{"compound": "gaseous GaMe2(NHMe)", "system": "name: dimethyl(methylamido)gallium", "method": "binary-encounter-Bethe (BEB) theory on G0W0 levels//ωB97X-D3(BJ)", "remark": "not checked against measurements", "total electron-impact ionization cross section at 70 eV [Å²]": 15.6, "total electron-impact ionization cross section at 100 eV [Å²]": 15.2, "total electron-impact ionization cross section at 200 eV [Å²]": 12.2, "total electron-impact ionization cross section at 500 eV [Å²]": 7.39, "total electron-impact ionization cross section at 1000 eV [Å²]": 4.58}
{"compound": "monoclinic hafnium oxide", "space_group": "P21/c", "system": "Sc-Nb pair (ScHf–NbHf), charge +1, spin 1/2, about C1 symmetry, nucleus: Nb with 7 O at 1.88 to 2.28 Å, part of the defect, 4.27 Å from the atom with the most spin", "method": "HSE06", "remark": "transition-metal guests' couplings missed their lab check", "⁹³Nb HFC principal value (smallest in magnitude) [MHz]": -0.03, "principal component of A(⁹³Nb) with the second-largest absolute value [MHz]": 0.26, "largest-magnitude principal value of the ⁹³Nb hyperfine tensor [MHz]": 0.49, "core-polarization contribution to the ⁹³Nb isotropic hyperfine coupling constant [MHz]": 0.04}
{"compound": "non-crystalline SiO2 with 1 mol of OH per 6 mol of Si (simulation cell Si36O75H6)", "system": "reaction Si-O + CH3OH → Si-OCH3 + H-O of one molecule with one Si-O bond, attack on Si bonded to 4 O, cleaving one typical 1.64 Å bond to O that bridges 2 Si at 132°", "method": "rev-vdW-DF2 on r²SCAN+rVV10 geometries", "remark": "the same calculation in r2SCAN+rVV10 missed its lab check on reaction energies; the glass is a bond-switching model; includes a lasting rearrangement of the glass", "ΔrE relative to the infinitely separated molecule and glass, negative if exoergic [eV]": 0.76}
{"compound": "Cu(P(CH3)3)(acac) adsorbed on Al-terminated θ-CuAl2(001) precovered with 5.5 C2H5 per nm²", "system": "1.83 nm² cell, acac: acetylacetonate", "method": "optB88-vdW//rev-vdW-DF2", "remark": "the same calculation in rev-vdW-DF2 missed its lab check on clean surfaces; the surface itself rearranges; an adsorbed state may be short-lived; it may split as it lands", "surface binding energy of the adsorbate, Eb (negative if bound) [eV]": -1.11}
{"compound": "amorphous mixed oxide of indium, gallium and zinc in the atomic proportions 4:2:3", "system": "In atom (with a share of the trapped electrons; neighbours O at 2.08, 2.10, 2.11 and 2.20 Å; nearest metal In at 2.86 Å; 2.07 Å from the defect) at an O vacancy (charge 0; the missing O was bonded to 2 In and 1 Zn; nearest metals In at 1.8 Å, Zn at 2.0 Å, In at 2.1 Å, In at 3.5 Å and Ga at 3.5 Å)", "method": "r²SCAN ΔSCF", "remark": "not checked against measurements; a learned potential made the glass", "ΔBE(In 3d) relative to the In mean in the defect-free film [eV]": -0.28}
{"compound": "amorphous In-Ga-Zn oxide (In:Ga:Zn = 3:1:1)", "system": "In atom (bonded to 6 O at 2.11 to 2.41 Å), defect-free, quenched sample 6", "method": "LAK on r²SCAN geometries", "remark": "such values missed their lab check, which had only other elements; a learned potential made the glass", "¹¹⁵In quadrupolar coupling constant C_Q [MHz]": -94}
{"compound": "clean W(110)", "system": "band of the bend of CH bonded to two C and two W (mixed with the C-C stretch of CH bonded to two C and W; one mode per cell) at the reacting site after the step aniline → NHPh* + H* (aniline dissociates at a bond to H), A_cell = 1.1 nm²", "method": "PBEsol", "remark": "not checked against measurements; the product may have lower forms", "infrared intensity per cell for polarization perpendicular to the surface [km/mol]": 4.7}
{"compound": "amorphous In-Zn-O with In:Zn = 1:2", "system": "H atom (neighbours Zn at 1.62 Å (which has 3 O), Zn at 1.63 Å (3 O); nearest O at 2.63 and 2.84 Å) at an O vacancy holding one H (charge -1; as H on metal; the missing O was bonded to 3 Zn; nearest metals Zn at 1.7 Å, Zn at 1.7 Å, Zn at 2.8 Å, Zn at 3.1 Å and In at 3.1 Å)", "method": "HSE06 on r²SCAN geometries", "remark": "such values missed their lab check, which had only other elements; a learned potential made the glass; it may ionize in a larger cell; metals trap two of the electrons, and in HSE06 such forms are almost never as stable as charge +1; includes a lasting rearrangement of the glass", "NQCC C_Q for ²H [MHz]": 0.059, "electric field gradient asymmetry parameter": 0.82}